Calculated properties

## carbon-depositing step CNH* → NH* + C* on mixed nitrogen/titanium-terminated TiN(100)
harmonic transition-state theory on RPBE//rev-vdW-DF2 results
log10 of the forward rate constant in s⁻¹ (200 °C): -1.6
log10 of the forward rate constant in s⁻¹ (300 °C): 1.1
log10 of the forward rate constant in s⁻¹ (400 °C): 2.9
log10 of the backward rate constant in s⁻¹ (300 °C, per site at unit coverages): 7.0

## dissociation of adsorbed CH into adsorbed C and H atoms on the Hf/N-terminated HfN(100) surface
harmonic transition-state theory on r2SCAN+rVV10//rev-vdW-DF2 results
remark: the same calculation in rev-vdW-DF2 missed its lab check on barriers; the program warned about an electronic state
log10 of the forward rate constant in s⁻¹ (200 °C): 1.7
log10 of the forward rate constant in s⁻¹ (300 °C): 3.8
log10 of the forward rate constant in s⁻¹ (400 °C): 5.3
log10 of the backward rate constant in s⁻¹ (300 °C, per site at unit coverages): 2.0

## CH2CHCH2O* → CH2CHCHO* + H* on Cu(111)
harmonic transition-state theory on r2SCAN+rVV10//rev-vdW-DF2 results
remark: the same calculation in rev-vdW-DF2 missed its lab check on barriers
log10 of the forward rate constant in s⁻¹ (200 °C): 5.6
log10 of the forward rate constant in s⁻¹ (300 °C): 6.9
log10 of the forward rate constant in s⁻¹ (400 °C): 7.8
log10 of the backward rate constant in s⁻¹ (300 °C, per site at unit coverages): 6.2

## cyclo[CH(SiI2)CHCHCHCH](ads) → C5H5(ads) + SiI2(ads) over Si-terminated CoSi2 (111)
harmonic transition-state theory on optB88-vdW//rev-vdW-DF2 results
remark: the same calculation in rev-vdW-DF2 missed its lab check on barriers
log10 of the forward rate constant in s⁻¹ (200 °C): 8.6
log10 of the forward rate constant in s⁻¹ (300 °C): 9.5
log10 of the forward rate constant in s⁻¹ (400 °C): 10.2
log10 of the backward rate constant in s⁻¹ (300 °C, per site at unit coverages): 8.7

## CH2* → CH* + H* on Mo(110)
harmonic transition-state theory on optB88-vdW//rev-vdW-DF2 results
remark: the same calculation in rev-vdW-DF2 missed its lab check on barriers
log10 of the forward rate constant in s⁻¹ (200 °C): 11.0
log10 of the forward rate constant in s⁻¹ (300 °C): 11.2
log10 of the forward rate constant in s⁻¹ (400 °C): 11.4
log10 of the backward rate constant in s⁻¹ (300 °C, per site at unit coverages): 4.6

## Rh(c-CCHCHCHCH)(CO)2* → Rh(CO)2* + c-CCHCHCHCH* on Rh(211)
harmonic transition-state theory on rev-vdW-DF2 results
remark: this method missed its lab check on barriers; the saddle has no imaginary mode on a rigid slab; the barrier may be too low, as DFT didn't follow the whole path
log10 of the forward rate constant in s⁻¹ (200 °C): 4.7
log10 of the forward rate constant in s⁻¹ (300 °C): 6.1
log10 of the forward rate constant in s⁻¹ (400 °C): 7.1
log10 of the backward rate constant in s⁻¹ (300 °C, per site at unit coverages): 4.8

## CH3C(O)CC(CH2)O* + O* → CH3C(O)CC(CH)O* + OH* on Ir(211)
harmonic transition-state theory on RPBE//rev-vdW-DF2 results
log10 of the forward rate constant in s⁻¹ (200 °C, per site at unit coverages): -3.8
log10 of the forward rate constant in s⁻¹ (300 °C, per site at unit coverages): -0.9
log10 of the forward rate constant in s⁻¹ (400 °C, per site at unit coverages): 1.1
log10 of the backward rate constant in s⁻¹ (300 °C, per site at unit coverages): 0.5

## CCC_ads → C2_ads + C_ads step on Si-terminated TiSi2(111) with the C54 structure
harmonic transition-state theory on optB88-vdW//rev-vdW-DF2 results
remark: the same calculation in rev-vdW-DF2 missed its lab check on barriers; the surface itself rearranges
log10 of the forward rate constant in s⁻¹ (200 °C): 1.4
log10 of the forward rate constant in s⁻¹ (300 °C): 3.5
log10 of the forward rate constant in s⁻¹ (400 °C): 5.0
log10 of the backward rate constant in s⁻¹ (300 °C, per site at unit coverages): 4.3